Computed values

| Formula | Space group | Case | Method | Remark | Result |
|---|---|---|---|---|---|
| amorphous In-Zn oxide (In:Zn = 1:3) | - | Zn atom (bonded to 4 O; 3.46 Å from the defect) at interstitial H (charge -1; as H on metal; nearest metals Zn at 1.6 Å, Zn at 1.7 Å, Zn at 2.7 Å, In at 2.9 Å and Zn at 3.2 Å) | HSE06 on r2SCAN geometries | such values missed their lab check; a learned potential made the glass; usually not the lowest form at this charge; includes a lasting rearrangement of the glass | quadrupole coupling C_Q of ⁶⁷Zn 16.7 MHz |
| amorphous oxide of Ga and Zn in the atomic ratio 5:1 | - | Ga atom (bonded to 5 O; 3.86 Å from the defect) at interstitial H (charge -1; as H on metal; nearest metals Ga at 1.6 Å, Zn at 2.0 Å, Ga at 3.1 Å, Zn at 3.1 Å and Zn at 3.2 Å) | LAK on r2SCAN geometries | such values missed their lab check; a learned potential made the glass; usually not the lowest form at this charge; includes a lasting rearrangement of the glass | quadrupole coupling C_Q of ⁷¹Ga 12.1 MHz |
| ZnSe (F-43m) with N on 1.56% of the Se sites (3.4×10²⁰ cm⁻³) | - | periodic array of neutral dopants, at the undoped r2SCAN lattice | r²SCAN | the same calculation in HSE06 missed its lab check | change from spin-orbit coupling in the optical effective mass (undoped host with as many holes in rigid bands) 15 % |
| wurtzite Al0.67Sc0.33N(0001) film sandwiched between two Pt(111) electrodes under short-circuit boundary conditions | - | 8 cation planes thick, ordered alloy with zigzag chains of the rarer cation, fcc Pt strained to fit the film, abrupt single-domain model, with W in place of the metal of the electrode's first plane at its top interface, polarized toward the top interface | PBEsol on r2SCAN+rVV10 geometries | not checked against measurements; an electrode reconstructed | shift of the top interface's electron barrier from the unmodified interface's -0.63 eV |
| β-Si3N4(0001) with 6.0 F and 6.0 NH per nm² | - | one impact of a neutral 50 eV Ar atom, incident along the normal, on a line that passes 0.15 Å from H 0.7 Å above the top and 0.52 Å from N 0.2 Å below the top, slab at 0 K, at the moment of the greatest force on the projectile | PBEsol on r2SCAN geometries | not checked against measurements; one trajectory, not a mean | potential energy (relative to the slab at rest and the projectile far away) 11.05 eV |
| P substituting for Ti at the coincidence interface of C54 TiSi2(001) with Ru(0001) | - | substituting on the most open Ti site, one solute atom per 0.79 nm², matched at 1:3 surface cells, rotated by 29.9°, Ru strained by 2% and 1.4%, with a the shortest axis and c the longest | r²SCAN | not checked against measurements; an idealized interface, with no sites tried inside the Ru | segregation energy from a substitutional site in bulk TiSi2 (negative if bound) -0.51 eV |
| gaseous GeMe3(dmp) | - | name: (3-dimethylaminopropyl)trimethylgermane | ωB97M-V without VV10//ωB97X-D3(BJ) | not checked against measurements | mean static electronic polarizability 20.9 Å³ |
| HfZrO4 | Pc | C on O's site next to Ga on Hf's site, polar orthorhombic phase, Hf and Zr in alternate (001) planes, charge -3, on the O site with 2 Hf at 2.12 to 2.24 Å and 2 Zr at 2.15 to 2.26 Å, atom: Zr with 6 O at 2.11 to 2.30 Å and 1 C at 2.15 Å, 2.2 Å from the defect | r²SCAN | - | Bader charge of Zr (ground state) 2.48 e; change in the Bader charge of Zr (from the perfect crystal) -0.20 e |
| one Pb atom on free-standing monolayer InSe with one Se vacancy in the upper face | - | - | RPBE on r2SCAN+rVV10 geometries | not checked against measurements; assumes that the spin changes freely | barrier to pass through the sheet from where it lands (from above) 1.48 eV; barrier to pass through the sheet from where it lands (from below) 1.65 eV |
| amorphous In-Ga-Zn oxide (In:Ga:Zn = 4:1:1) | - | In atom (bonded to 6 O; to 5 O without the defect; 2.56 Å from the defect) at interstitial H (charge +1; as a hydroxyl; nearest metals Zn at 2.4 Å, Zn at 2.5 Å, In at 2.6 Å, Ga at 2.6 Å and Ga at 2.8 Å) | LAK on r2SCAN geometries | such values missed their lab check, which had only other elements; a learned potential made the glass | quadrupole coupling C_Q of ¹¹⁵In -299 MHz |
| gaseous WO2Cl2 | - | name: dichlorodioxotungsten | binary-encounter-Bethe (BEB) theory on G0W0 levels//ωB97X-D3(BJ) | not checked against measurements | total electron-impact ionization cross section at 200 eV 10.8 Å²; total electron-impact ionization cross section at 500 eV 6.48 Å²; total electron-impact ionization cross section at 1000 eV 3.97 Å² |
| aqueous reaction in which H2O2 oxidizes the germanium cluster model Ge(GeH3)(OH)2-H at its Ge–H bond | - | 3 further explicit waters, etchant at 1 mol/L, multistep oxidation | LC-ωPBE-D3(BJ)/SMD//B3LYP-D4 | this method missed its lab check; the change with temperature is unreliable; ωB97M-V's barriers for Ge and SiGe are far above those from measured etch rates | log10 of the Eyring rate per bond in s⁻¹ (80 °C, 1 mol/L of etchant) -13.6 |
| adsorbed Ti atom on the Al-terminated Al3Ti(110) surface precovered with 10.7 C atoms/nm² | - | 1.4 nm² cell | rev-vdW-DF2 | the surface itself rearranges; the layer has a lower arrangement that the search missed; may include a further rebuilding of the surface | work function change on adsorption -0.15 eV; highest harmonic wavenumber of the adsorbate 321 cm-1 |
| polar Pca2_1 Hf0.5Zr0.5O2(001) slab between the (110) faces of two molybdenum electrodes shorted together | - | 8 cation planes thick, ordered alloy, bcc Mo strained to fit the film, abrupt single-domain model, polarization counted from cubic fluorite, with Ru in place of the metal of the electrode's first plane at its top interface, polarized toward the top interface | LDA on r2SCAN+rVV10 geometries | the same calculation in HSE06 missed its lab check; an electrode reconstructed | electron barrier (interface that the polarization points away from) 1.40 eV; electron barrier (interface that the polarization points toward) 2.23 eV; hole barrier (interface that the polarization points away from) 2.61 eV; hole barrier (interface that the polarization points toward) 1.78 eV |
| InGaZnO4 (amorphous, low density, 5.53 g/cm³) | - | O atom (bonded to 2 In and 1 Ga; to 2 In, 1 Ga and 1 Zn without the defect; 2.20 Å from the defect) at interstitial H (charge +1; as a hydroxyl; nearest metals Zn at 2.4 Å, Ga at 2.7 Å, Zn at 2.8 Å, Ga at 2.8 Å and Zn at 2.9 Å) | LAK on r2SCAN geometries | such values missed their lab check; a learned potential made the glass; the sign means little, as η is near 1 | quadrupole coupling C_Q of ¹⁷O 2.98 MHz |
| gas-phase proton-transfer reaction Ta(CH3)3Cl2 + CH3OH → Ta(CH3O)(CH3)2Cl2 + CH4 | - | - | transition-state theory with Eckart tunneling on ωB97M-V//ωB97X-D3(BJ) | this method missed its lab check on rates | log10 of the rate constant in cm³ molecule⁻¹ s⁻¹ (100 °C, high-pressure limit) -19.1; log10 of the rate constant in cm³ molecule⁻¹ s⁻¹ (200 °C, high-pressure limit) -18.3; log10 of the rate constant in cm³ molecule⁻¹ s⁻¹ (300 °C, high-pressure limit) -17.6; log10 of the rate constant in cm³ molecule⁻¹ s⁻¹ (400 °C, high-pressure limit) -17.1 |
| reaction Mo(CH2CHCH2)Cp(CO)2* → Mo(CH2CHCH2)Cp(CO)* + CO* on Mo(321) precovered with 1.8 CH2CHCH2 per nm² | - | 1.67 nm² cell | harmonic transition-state theory on rev-vdW-DF2 | this method missed its lab check on clean surfaces' barriers; the layer rearranges into a higher form than its reference, and a lower one may exist; an adsorbate's ring lies on the surface, and has nearly left its metal; the search may have missed a lower arrangement of the layer; may be too fast, as any rise to the separated fragments isn't counted | log10 of the forward rate constant in s⁻¹ (200 °C) 8.7; log10 of the forward rate constant in s⁻¹ (300 °C) 9.5; log10 of the forward rate constant in s⁻¹ (400 °C) 10.0 |
| alpha-Al2O3 | R-3c | (C(Al)–Mg(Al)) defect complex, charge +2, spin 1, about C1 symmetry, nucleus: O with 2 Al at 1.85 to 1.90 Å and 1 Mg at 1.97 Å, with the most spin | HSE | - | principal ¹⁷O hyperfine value (smallest in size) 35.4 MHz; principal ¹⁷O hyperfine value (middle in size) 38.4 MHz; principal ¹⁷O hyperfine value (largest in size) -149 MHz; core-polarization part of the isotropic ¹⁷O hyperfine coupling 52.5 MHz |
| reaction Ru(CH2CHCHCH2)(PhEt)* → Ru(CH2CHCHCH2)* + PhEt* on Ru(0001) precovered with 7.5 CO per nm² | - | 1.59 nm² cell, PhEt: ethylbenzene | harmonic transition-state theory on optB88-vdW//rev-vdW-DF2 | the same calculation in rev-vdW-DF2 missed its lab check on clean surfaces' barriers; may be too fast, as any rise to the separated fragments isn't counted | log10 of the reaction probability per collision from the gas (300 °C, if the layer doesn't block it) 0.0 |
| gas-phase dissociative ionization of the NbCl5–tetrahydrofuran complex to NbCl5⁺, free neutral THF and 2 electrons | - | thf: tetrahydrofuran | B2GP-PLYP-D3(BJ)//ωB97X-D3(BJ) | not checked against measurements | thermochemical threshold energy at 0 K 11.23 eV |
| B-Nb2O5 | - | Sr(Nb) | r2SCAN with HSE06 band edges | a charge may not be stable | zero phonon line (electron capture at charge 0) 2.36 eV; relaxation energy (electron capture at charge 0) 1.05 eV; mean phonon energy (electron capture at charge 0) 71 meV; lower bound on the Huang Rhys factor (electron capture at charge 0) 14.8; classical barrier to nonradiative capture (electron capture at charge 0) 0.41 eV; emission width at 300 K (electron capture at charge 0) 0.68 eV |
| amorphous Si4O5N2 with one added W atom | - | charge 0, mean over cells | r²SCAN | a learned potential made the glass; an electronic state is unsure | Bader charge of W (at the transition state of migration) 0.47 e; net spin moment (at the transition state of migration) 4 μB; distance from W to its nearest atom (at the transition state of migration) 2.20 Å; strain energy of the glass (at the transition state of migration) 1.84 eV |
| amorphous In-Ga-Zn oxide (In:Ga:Zn = 3:1:1) | - | O atom (bonded to 1 In and 2 Ga; 3.82 Å from the defect) at interstitial H (charge -1; as a hydroxyl; nearest metals Ga at 2.5 Å, In at 2.7 Å, Ga at 2.7 Å, In at 2.9 Å and Ga at 3.1 Å) | LAK on r2SCAN geometries | such values missed their lab check; a learned potential made the glass; it may ionize in a larger cell; metals trap two of the electrons, and in HSE06 such forms are almost never as stable as charge +1; includes a lasting rearrangement of the glass | quadrupole coupling C_Q of ¹⁷O 4.18 MHz |
| atomistic model 2 of GeO2 on the (001) surface of germanium | - | O atom (bonded to 2 Ge at 1.72 to 1.81 Å with an angle of 117°; 2.5 Å from the defect's centre; 3.2 Å into the amorphous GeO2 from the interface) at an O dangling bond (backed by one Ge) (charge -1; 4.4 Å into the amorphous GeO2 from the interface) in a stack | PBEsol ΔSCF on HSE06 geometries | atoms' shifts narrowly missed their lab check; one small model of the interface | core-level O 1s binding-energy shift (relative to the mean line inside the amorphous GeO2 without the defect) -1.54 eV; initial-state part of the O 1s shift (relative to the mean line inside the amorphous GeO2 without the defect) -1.30 eV; final-state (screening) part of the O 1s shift (relative to the mean line inside the amorphous GeO2 without the defect) -0.24 eV |
| bilayer of PtSSe (Se-Pt-S from the bottom) on GaS sliding from AbbA BaC to AbbA CbA stacking | - | sites lettered from the bottom, anions in capitals, strained to a common lattice | r2SCAN+rVV10 | not checked against measurements | interlayer binding energy (in AbbA BaC stacking) 16.23 meV/Å²; sliding barrier (out of AbbA BaC stacking) 16.06 meV per unit cell; sliding barrier per area (out of AbbA BaC stacking) 1.438 meV/Å²; sliding barrier (out of AbbA CbA stacking) 10.57 meV per unit cell |
| monoclinic HfO2 | - | (Al(Hf)–La(Hf)) defect complex, charge -1, spin 1/2, about C1 symmetry, nucleus: Hf with 7 O at 2.02 to 2.32 Å, 2.13 Å from the atom with the most spin | HSE | this charge is never the stable one; the isotropic part lacks core polarization | principal ¹⁷⁷Hf hyperfine value (smallest in size) -22.1 MHz; principal ¹⁷⁷Hf hyperfine value (middle in size) -23.5 MHz; principal ¹⁷⁷Hf hyperfine value (largest in size) -25.0 MHz |
| amorphous In-Zn oxide (In:Zn = 2:1) | - | In atom (bonded to 6 O; to 5 O without the defect; 2.86 Å from the defect) at an O vacancy holding two H (charge +2; as one H on metal and a hydroxyl; the missing O was bonded to 4 In; nearest metals In at 1.9 Å, In at 2.4 Å, In at 2.5 Å, In at 2.9 Å and Zn at 3.5 Å) | LAK on r2SCAN geometries | such values missed their lab check, which had only other elements; a learned potential made the glass | quadrupole coupling C_Q of ¹¹⁵In 375 MHz |
| AlAs | F-43m | B on Al's site at the Al core of the 90° Shockley partial, Burgers vector 1/6⟨112⟩, line along ⟨110⟩, glide plane (111), core structure: glide set, with the double-period reconstruction, one defect per 16.1 Å of line | HSE06 on r2SCAN geometries | not checked against measurements | most stable charge state (at the core, Fermi level at mid-gap) 0.00 e; most stable charge state (in the bulk, Fermi level at mid-gap) 0.00 e; transition level above the bulk valence band (+2/0, at the core) 1.00 eV |
| vacant As site close to the coherent, pseudomorphic In0.5Al0.5As/In0.5Ga0.5As(001) interface | - | 0.7 Å into the In0.5Ga0.5As from interface 1, at a site bonded to 1 Al + 1 Ga + 2 In | TASK | one site in one model; one charge is only metastable; the same calculation in HSE06 missed its lab check | transition level above valence band of In0.5Ga0.5As (+3/+2) -0.28 eV; transition level above valence band of In0.5Ga0.5As (+3/+1) -0.54 eV; transition level above valence band of In0.5Ga0.5As (+2/+1) -0.80 eV; transition level above valence band of In0.5Ga0.5As (-1/-2) 1.17 eV |
| clean NiSi(010) (Pnma setting, b the shortest axis) | - | surface Ni atom (bonded to 5 Si, and to Ta of the adsorbate; level with the adsorbate-free surface's top heavy atom) beside reacted Ta(NMe2)5 (split into C8H24N4Ta (on Ni and Si) and C2H6N (on Ni and Si)), coverage 0.44 per nm² | RPBE ΔSCF on r2SCAN+rVV10 geometries | its lab check passed, but had no case like this; the thin slab distorts; the surface is metastable, as it has a lower form; its calibration, in a metal, may not carry over; other products may be lower | core-level Ni 2p3/2 binding energy (from the Fermi level, calibrated to one measured line) 853.30 eV |
| tetragonal ZrSiO4 | I41/amd | P(Si), charge +1, D2d symmetry, local vibrational mode: the only one | r²SCAN | its lab check passed, but had no case like this; may lie within the host's longitudinal optical band | harmonic wavenumber 1130 cm-1 |
| a-Y2Si2O7 | - | one He atom, at one cell's bottleneck, in a ring of 3 Y, 3 Si and 6 O atoms, centred 1.92 Å from the nearest atom of the undisturbed glass, closest contact He to O 2.19 Å | r2SCAN+rVV10 | a learned potential made the glass | length of the hop over the barrier 3.9 Å; largest net move of an atom of the glass in the hop over the barrier 0.2 Å; barrier of that single hop from its shallower side (at coarser settings) 0.29 eV; barrier of that single hop from its deeper side (at coarser settings) 0.66 eV |